- CuAlSeS (I212121), (101) surface: r2SCAN+rVV10 (remark: from the mean of two faces 0.4 eV apart) electron affinity (semilocal DFT) 3.62 eV, VBM depth below vacuum (semi-local functional) 5.54 eV
- Sr$_{3}$Au$_{4}$Al$_{4}$ (I$\bar{4}$3m, #217), (310)-oriented surface: GGA-PBEsol surface formation energy 0.96 J/m²
- OsNb8Mo3O32 (P1): r²SCAN magnetic moment 0.00 μ_B/atom
- AuBe$_{4}$Cd$_{3}$Sn$_{8}$P$_{16}$ (I$\bar{4}$, #82): r²SCAN V/N 22.3 Å3/atom
- alpha-Ti (P6$_{3}$/mmc, #194), (0001)-oriented surface: r²SCAN (remark: on (0001)) E$_{a}$(NH$_{3}$* dissociation, r2SCAN) 0.41 eV, transition-state energy E$_{TS}$ for dissociative adsorption of NH$_{3}$ (r²SCAN) -0.596 eV, adsorption energy ΔE$_{ads}$ of NH$_{3}$ dissociated into neighboring fragments, calculated with r2SCAN -3.05 eV
- Co$_{4}$Al$_{20}$C (P$\bar{4}$2m, #111), no spin: r²SCAN V/N 15.2 Å3/atom
- HfTa$_{5}$C$_{6}$ (C2/m, #12), dilute Mn solute: GGA-PBEsol Hf-site substitutional solution enthalpy of Mn 1.37 eV, solution energy of Mn on the Hf site at saturation 1.58 eV, change in supercell volume on replacing one hafnium atom with manganese -5.4 Å3
- TiSn7O16 (Immm), Cr on Sn's site: the study of a defect (r2SCAN, against HSE06's band edges) defect formation energy at mid-gap under the most favorable growth conditions 0.60 eV
- Sr$_{3}$Si$_{2}$As$_{4}$ (C2/c, #15): an optimally tuned hybrid (PBE-based, with a spin-orbit correction) calculated optimally tuned hybrid-functional separation between the lowest direct gap and the fundamental gap 0.00 eV
- Na$_{2}$Zn$_{3}$ (Immm, #71): r²SCAN magnetic moment 0.00 μ_B/atom
- MnAl15Sb12As4 (R3m): HSE calculated E$_{g}$ 0.00 eV
- TiMo$_{3}$As$_{4}$ (Pm, #6), (210)-oriented surface: r2SCAN+rVV10 surface formation energy 1.72 J/m²